Nb2WSiGe (space group Pmc21) | HSE06 | calculated electronic band gap 0.0 eV
RhCo4Ga5 (space group P4/mmm, no. 123), (110)-oriented surface, film thickness 6.1 Å | r²SCAN (remark: doubtful: the cell isn't fully relaxed) | calculated electronic band gap 0.0 eV
Ca2PoTe (space group P4/mmm, no. 123) | HSE06 | calculated electronic band gap 2.2 eV
BaSrSi (space group Pnma, no. 62) | PBEsol+D3(BJ) | calculated electronic band gap 0.0 eV
VRuCoGa (space group F-43m) | HSE06 | calculated electronic band gap 0.0 eV
Cs5CuSb2 (space group R-3m, no. 166) | HSEsol | calculated electronic band gap 1.4 eV
Ge3Si3C2 (space group Pm) | optPBE-vdW | calculated electronic band gap 0.0 eV
RhTaO4 (space group P2/c, no. 13), (001)-oriented surface, film thickness 5.1 Å | GW (G₀W₀@r2SCAN) | calculated electronic band gap 2.0 eV
CrPd8 (space group I4/mmm, no. 139) | HSE06 (remark: not the ground state) | calculated electronic band gap 0.0 eV
Pd2CuIn (space group P3m1, no. 156), (11-20)-oriented surface, film thickness 4.4 Å | HSE06 | calculated electronic band gap 0.0 eV
MgZnO2 (space group P4/nmm), (100) surface, 4.5 Å film | HISS | calculated electronic band gap 2.2 eV [experiment: Mg0.5Zn0.5O (alloy): band gap 4.5 eV (film)]
Rb2NbO3F (space group I4mm, no. 107), (100)-oriented surface, film thickness 10.0 Å | HSE06 | calculated electronic band gap 2.0 eV
BaThSb2 (space group R-3m, no. 166), (11-20)-oriented surface, film thickness 4.6 Å | HSE06 | calculated electronic band gap 1.6 eV
Zr6SnBi2 (space group P-62m), (10-10) surface, 20.0 Å film | HSE06 | calculated electronic band gap 0.0 eV
GaAl3BAs5 (space group Imm2, no. 44) | HSE06 | calculated electronic band gap 1.5 eV
Hf2TiVTe8 (space group C2/m) | HSE06+D3(BJ) | calculated electronic band gap 0.0 eV
Hf4CN (space group Cmmm, no. 65), (010)-oriented surface, film thickness 11.3 Å | LDA | calculated electronic band gap 0.0 eV
LiH2N (space group C2/c, no. 15), atomically thin sheet, 2 monolayers | evGW0@r2SCAN (remark: doubtful) | calculated electronic band gap 6.3 eV
Heusler MnFe2Ge | PBEsol+DMFT | calculated electronic band gap 0.0 eV
CaLa2Ir, (11-20) thin film, thickness ≈ 8 Å, indices referred to the ordered cell | HISS | calculated electronic band gap 0.0 eV
BaSrAgSbO6 (space group I-4, no. 82) | HSE06 | calculated electronic band gap 2.2 eV
Pd2AuBi, (110) thin film, ~9 Å thick, outermost Au replaced by Cu | HSE06 | calculated electronic band gap 0.0 eV
CoNi2, (001) thin film, ~12 Å thick ({111} of the parent cubic lattice), outermost Ni replaced by Fe | HSE06 | calculated electronic band gap 0.0 eV
Ga2AlSb3 (space group P6_3mc, no. 186), (10-10)-oriented surface, film thickness 11.2 Å | TM | calculated electronic band gap 0.6 eV